Crystal & Space group & System & Method & Result \\
\hline
Si2N2O & - & recoiling Si atom, sinoite structure, axes c < b < a, bonded to 3 N and 1 O, 200-atom cell at 0 K, kicked about 3° off [010], 31° from pointing at a bonded neighbour, on a line that passes 0.9 Å from the N atom 1.5 Å ahead, one trajectory after a recoil of 51.4 eV & r²SCAN molecular dynamics & recoil atom kinetic energy after 415.72 fs 0.27 eV; recoil atom kinetic energy after 622.09 fs 0.00 eV \\
GaN & P63mc & recoiling N atom, wurtzite structure, bonded to 4 Ga, 192-atom cell at 0 K, kicked about 3° off the line of one of its bonds, away from that neighbour, 68° from pointing at a bonded neighbour, 107° from the c axis, on a line that passes 1.4 Å from the N atom 4.3 Å ahead, one trajectory after a recoil of 17.2 eV & r²SCAN molecular dynamics & recoil atom kinetic energy after 2.92 fs 16.04 eV; recoil atom kinetic energy after 3.66 fs 15.58 eV; recoil atom kinetic energy after 5.14 fs 14.62 eV; recoil atom kinetic energy after 8.24 fs 12.40 eV; recoil atom kinetic energy after 11.57 fs 9.35 eV; recoil atom kinetic energy after 17.44 fs 6.11 eV \\